First-principles data

dissociation of adsorbed Ru(CH₂CHCH₂) into Ru* and CH₂CHCH₂* on Ru(0001) by harmonic transition-state theory on rev-vdW-DF2 (remark: this method missed its lab check on barriers) -> log10 of the forward rate constant in s⁻¹ (200 °C) 8.4, log10 of the forward rate constant in s⁻¹ (300 °C) 8.9, log10 of the forward rate constant in s⁻¹ (400 °C) 9.3, log10 of the backward rate constant in s⁻¹ (300 °C, per site at unit coverages) 8.4
CCO(ads) → C2(ads) + O(ads) on Mo(110) at an O precoverage of 10.7 nm⁻², surface cell area 1.12 nm² by harmonic transition-state theory on optB88-vdW//rev-vdW-DF2 (remark: the same calculation in rev-vdW-DF2 missed its lab check on clean surfaces' barriers; the layer has a lower arrangement that the search missed; the barrier may be too high, as the path starts above the reactants' lowest state; the layer rearranges into a higher form than its reference, and a lower one may exist) -> log10 of the forward rate constant in s⁻¹ (200 °C) -11.8, log10 of the forward rate constant in s⁻¹ (300 °C) -7.8, log10 of the forward rate constant in s⁻¹ (400 °C) -4.9